DFT results

the gas-phase reaction cyclo[C(CH3)(SiCl3)CHCHCHCH] → MeCp + SiCl3 | rev-vdW-DF2//PBE0-D3(BJ) (remark: not checked against measurements) | enthalpy of reaction at 298 K: 267.2 kJ/mol
gas-phase reaction AlH2(acac) → AlH(CH3C(O)CHC(CH2)O) + H2, acac: acetylacetonate | CCSD(T)//PBE0-D3(BJ) (remark: the same calculation in ωB97M-V missed its lab check) | enthalpy of reaction at 298 K: 101.6 kJ/mol
gas-phase reaction RhO2 → Rh + O2 | PBE0-D3(BJ) (remark: not checked against measurements; spin-orbit coupling is treated only roughly; a ground state's spin is unsure) | enthalpy of reaction at 298 K: 279.9 kJ/mol | ΔS_rxn (298 K, 1 bar): 116 J/(mol K)
the gas-phase reaction Si2Cl6 → SiCl2SiCl3 + Cl | CCSD(T)//PBE0-D3(BJ) (remark: not checked against measurements) | enthalpy of reaction at 298 K: 444.2 kJ/mol